formula & symmetry & system & method & remark & result \\
\hline
aluminum nitride (AlN) & - & complex of a Ca atom occupying an Al lattice site and a Hf atom occupying an Al lattice site, most stable configuration of each charge state & hybrid DFT (HSE06) & not checked against measurements & change in formation energy at a hydrostatic volume change of -1.5% (charge +1, Fermi level at the valence band top) 393 meV; change in formation energy at a hydrostatic volume change of +1.5% (charge +1, Fermi level at the valence band top) -384 meV; change in formation energy at -2% biaxial strain in the (001) plane (charge +1, Fermi level at the valence band top) 787 meV; change in formation energy at +2% biaxial strain in the (001) plane (charge +1, Fermi level at the valence band top) -817 meV; change in formation energy at -1% strain under uniaxial stress along [100] in the most favourable orientation (charge +1, Fermi level at the valence band top) 124 meV; change in formation energy at +1% strain under uniaxial stress along [100] in the most favourable orientation (charge +1, Fermi level at the valence band top) -164 meV \\
β-gallium(III) oxide & C2/m & complex of a Fe atom occupying a Ga lattice site and a Si atom occupying a Ga lattice site, most stable configuration of each charge state & hybrid DFT (HSE06) & the supercell may bias an open shell's anisotropy; not checked against measurements & change in formation energy at a hydrostatic volume change of -1.5% (charge +1, Fermi level at the valence band top) -46 meV; change in formation energy at a hydrostatic volume change of +1.5% (charge +1, Fermi level at the valence band top) 43 meV; change in formation energy at -2% biaxial strain in the (001) plane (charge +1, Fermi level at the valence band top) -58 meV; change in formation energy at +2% biaxial strain in the (001) plane (charge +1, Fermi level at the valence band top) 152 meV; change in formation energy at -1% strain under uniaxial stress along [100] (charge +1, Fermi level at the valence band top) 4 meV; change in formation energy at +1% strain under uniaxial stress along [100] (charge +1, Fermi level at the valence band top) -3 meV \\
gallium(III) phosphide (GaP) & - & complex of a Cd atom occupying a Ga lattice site and a Mg atom occupying a Ga lattice site, most stable configuration of each charge state & hybrid DFT (HSE06) & not checked against measurements & change in formation energy at a hydrostatic volume change of -1.5% (charge -1, Fermi level at the valence band top) 133 meV; change in formation energy at a hydrostatic volume change of +1.5% (charge -1, Fermi level at the valence band top) -132 meV; change in formation energy at -2% biaxial strain in the (001) plane in the most favourable orientation (charge -1, Fermi level at the valence band top) -4 meV; change in formation energy at +2% biaxial strain in the (001) plane in the most favourable orientation (charge -1, Fermi level at the valence band top) -413 meV; change in formation energy at -1% strain under uniaxial stress along [110] in the most favourable orientation (charge -1, Fermi level at the valence band top) -84 meV; change in formation energy at +1% strain under uniaxial stress along [110] in the most favourable orientation (charge -1, Fermi level at the valence band top) -106 meV \\
monoclinic HfO2 & P21/c & F on O's site next to In on Hf's site, in its lowest form at each charge & hybrid DFT (HSE06) & not checked against measurements & change in formation energy at a hydrostatic volume change of -1.5% (charge -2, Fermi level at the valence band top) 163 meV; change in formation energy at a hydrostatic volume change of +1.5% (charge -2, Fermi level at the valence band top) -133 meV; change in formation energy at -2% biaxial strain in the (001) plane (charge -2, Fermi level at the valence band top) 101 meV; change in formation energy at +2% biaxial strain in the (001) plane (charge -2, Fermi level at the valence band top) -137 meV; change in formation energy at -1% strain under uniaxial stress along [100] (charge -2, Fermi level at the valence band top) 37 meV; change in formation energy at +1% strain under uniaxial stress along [100] (charge -2, Fermi level at the valence band top) -50 meV \\
wurtzite beryllia & P63mc & complex of a Li atom occupying a Be lattice site and interstitial H, most stable configuration of each charge state & hybrid DFT (HSE06) & not checked against measurements & change in formation energy at a hydrostatic volume change of -1.5% (charge +1, Fermi level at the valence band top) 148 meV; change in formation energy at a hydrostatic volume change of +1.5% (charge +1, Fermi level at the valence band top) -152 meV; change in formation energy at -2% biaxial strain in the (001) plane (charge +1, Fermi level at the valence band top) 265 meV; change in formation energy at +2% biaxial strain in the (001) plane (charge +1, Fermi level at the valence band top) -237 meV; change in formation energy at -1% strain under uniaxial stress along [100] in the most favourable orientation (charge +1, Fermi level at the valence band top) 42 meV; change in formation energy at +1% strain under uniaxial stress along [100] in the most favourable orientation (charge +1, Fermi level at the valence band top) -45 meV \\
4H-silicon carbide & P63mc & complex of an As atom occupying a Si lattice site and the C self-interstitial, most stable configuration of each charge state & hybrid DFT (HSE06) & the spin is unsure; the pair may not be bound; not checked against measurements & change in formation energy at a hydrostatic volume change of -1.5% (charge +1, Fermi level at the valence band top) 331 meV; change in formation energy at a hydrostatic volume change of +1.5% (charge +1, Fermi level at the valence band top) -322 meV; change in formation energy at -2% biaxial strain in the (001) plane (charge +1, Fermi level at the valence band top) 926 meV; change in formation energy at +2% biaxial strain in the (001) plane (charge +1, Fermi level at the valence band top) -721 meV; change in formation energy at -1% strain under uniaxial stress along [100] in the most favourable orientation (charge +1, Fermi level at the valence band top) 129 meV; change in formation energy at +1% strain under uniaxial stress along [100] in the most favourable orientation (charge +1, Fermi level at the valence band top) -181 meV \\
theta-aluminum oxide & - & complex of a N atom occupying an O lattice site and a N atom occupying an O lattice site, most stable configuration of each charge state & hybrid DFT (HSE06) & the pair may not be bound; not checked against measurements & change in formation energy at a hydrostatic volume change of -1.5% (charge -2, Fermi level at the valence band top) 150 meV; change in formation energy at a hydrostatic volume change of +1.5% (charge -2, Fermi level at the valence band top) -148 meV; change in formation energy at -2% biaxial strain in the (001) plane (charge -2, Fermi level at the valence band top) 347 meV; change in formation energy at +2% biaxial strain in the (001) plane (charge -2, Fermi level at the valence band top) -322 meV; change in formation energy at -1% strain under uniaxial stress along [100] (charge -2, Fermi level at the valence band top) 53 meV; change in formation energy at +1% strain under uniaxial stress along [100] (charge -2, Fermi level at the valence band top) -52 meV \\
gallium(III) nitride (GaN) & - & complex of a Fe atom occupying a Ga lattice site and interstitial H, most stable configuration of each charge state & hybrid DFT (HSE06) & not checked against measurements & change in formation energy at a hydrostatic volume change of -1.5% (charge +1, Fermi level at the valence band top) 134 meV; change in formation energy at a hydrostatic volume change of +1.5% (charge +1, Fermi level at the valence band top) -132 meV; change in formation energy at -2% biaxial strain in the (001) plane (charge +1, Fermi level at the valence band top) 350 meV; change in formation energy at +2% biaxial strain in the (001) plane (charge +1, Fermi level at the valence band top) -181 meV; change in formation energy at -1% strain under uniaxial stress along [100] in the most favourable orientation (charge +1, Fermi level at the valence band top) 93 meV; change in formation energy at +1% strain under uniaxial stress along [100] in the most favourable orientation (charge +1, Fermi level at the valence band top) -21 meV \\
HfZrO4 & Pc & Mg on Hf's site next to Ta on Hf's site, an ordered alloy, in its lowest form at each charge & hybrid DFT (HSE06) & not checked against measurements & change in formation energy at a hydrostatic volume change of -1.5% (charge -1, Fermi level at the valence band top) -42 meV; change in formation energy at a hydrostatic volume change of +1.5% (charge -1, Fermi level at the valence band top) 30 meV; change in formation energy at -2% biaxial strain in the (001) plane (charge -1, Fermi level at the valence band top) -162 meV; change in formation energy at +2% biaxial strain in the (001) plane (charge -1, Fermi level at the valence band top) 35 meV; change in formation energy at -1% strain under uniaxial stress along [100] (charge -1, Fermi level at the valence band top) -32 meV; change in formation energy at +1% strain under uniaxial stress along [100] (charge -1, Fermi level at the valence band top) 18 meV \\
cubic yttria & Ia-3 & complex of a Si atom occupying an Y lattice site and the O self-interstitial, most stable configuration of each charge state & hybrid DFT (HSE06) & the pair may not be bound; not checked against measurements & change in formation energy at a hydrostatic volume change of -1.5% (charge -3, Fermi level at the valence band top) 141 meV; change in formation energy at a hydrostatic volume change of +1.5% (charge -3, Fermi level at the valence band top) -148 meV; change in formation energy at -2% biaxial strain in the (001) plane in the most favourable orientation (charge -3, Fermi level at the valence band top) 34 meV; change in formation energy at +2% biaxial strain in the (001) plane in the most favourable orientation (charge -3, Fermi level at the valence band top) -489 meV; change in formation energy at -1% strain under uniaxial stress along [110] in the most favourable orientation (charge -3, Fermi level at the valence band top) -46 meV; change in formation energy at +1% strain under uniaxial stress along [110] in the most favourable orientation (charge -3, Fermi level at the valence band top) -143 meV \\
beta-silicon nitride & - & complex of an Al atom occupying a Si lattice site and a C atom occupying a N lattice site, most stable configuration of each charge state & hybrid DFT (HSE06) & not checked against measurements & change in formation energy at a hydrostatic volume change of -1.5% (charge 0) 126 meV; change in formation energy at a hydrostatic volume change of +1.5% (charge 0) -130 meV; change in formation energy at -2% biaxial strain in the (001) plane (charge 0) 550 meV; change in formation energy at +2% biaxial strain in the (001) plane (charge 0) -645 meV; change in formation energy at -1% strain under uniaxial stress along [100] in the most favourable orientation (charge 0) 58 meV; change in formation energy at +1% strain under uniaxial stress along [100] in the most favourable orientation (charge 0) -106 meV \\
diamond (carbon) & - & complex of a substitutional Al impurity and a substitutional N impurity, most stable configuration of each charge state & hybrid DFT (HSE06) & - & change in formation energy at a hydrostatic volume change of -1.5% (charge -1, Fermi level at the valence band top) 501 meV; change in formation energy at a hydrostatic volume change of +1.5% (charge -1, Fermi level at the valence band top) -493 meV; change in formation energy at -2% biaxial strain in the (001) plane in the most favourable orientation (charge -1, Fermi level at the valence band top) 755 meV; change in formation energy at +2% biaxial strain in the (001) plane in the most favourable orientation (charge -1, Fermi level at the valence band top) -1547 meV; change in formation energy at -1% strain under uniaxial stress along [110] in the most favourable orientation (charge -1, Fermi level at the valence band top) 165 meV; change in formation energy at +1% strain under uniaxial stress along [110] in the most favourable orientation (charge -1, Fermi level at the valence band top) -465 meV \\
indium(III) phosphide (InP) & - & In self-interstitial, most stable configuration of each charge state & hybrid DFT (HSE06) & - & change in formation energy at a hydrostatic volume change of -1.5% (charge +1, Fermi level at the valence band top) 211 meV; change in formation energy at a hydrostatic volume change of +1.5% (charge +1, Fermi level at the valence band top) -203 meV; change in formation energy at -2% biaxial strain in the (001) plane (charge +1, Fermi level at the valence band top) 324 meV; change in formation energy at +2% biaxial strain in the (001) plane (charge +1, Fermi level at the valence band top) -136 meV; change in formation energy at -1% strain under uniaxial stress along [110] (charge +1, Fermi level at the valence band top) 112 meV; change in formation energy at +1% strain under uniaxial stress along [110] (charge +1, Fermi level at the valence band top) -34 meV \\
zinc(II) oxide (ZnO) & - & Au atom occupying a Zn lattice site, most stable configuration of each charge state & hybrid DFT (HSE06) & not checked against measurements & change in formation energy at a hydrostatic volume change of -1.5% (charge -1, Fermi level at the valence band top) 123 meV; change in formation energy at a hydrostatic volume change of +1.5% (charge -1, Fermi level at the valence band top) -127 meV; change in formation energy at -2% biaxial strain in the (001) plane (charge -1, Fermi level at the valence band top) 182 meV; change in formation energy at +2% biaxial strain in the (001) plane (charge -1, Fermi level at the valence band top) -215 meV; change in formation energy at -1% strain under uniaxial stress along [100] in the most favourable orientation (charge -1, Fermi level at the valence band top) 4 meV; change in formation energy at +1% strain under uniaxial stress along [100] in the most favourable orientation (charge -1, Fermi level at the valence band top) -52 meV \\
germanium (Ge) & - & complex of a substitutional Ga impurity and a substitutional N impurity, most stable configuration of each charge state & hybrid DFT (HSE06) & - & change in formation energy at a hydrostatic volume change of -1.5% (charge 0) -185 meV; change in formation energy at a hydrostatic volume change of +1.5% (charge 0) 176 meV; change in formation energy at -2% biaxial strain in the (001) plane in the most favourable orientation (charge 0) -342 meV; change in formation energy at +2% biaxial strain in the (001) plane in the most favourable orientation (charge 0) 287 meV; change in formation energy at -1% strain under uniaxial stress along [110] in the most favourable orientation (charge 0) -81 meV; change in formation energy at +1% strain under uniaxial stress along [110] in the most favourable orientation (charge 0) 72 meV \\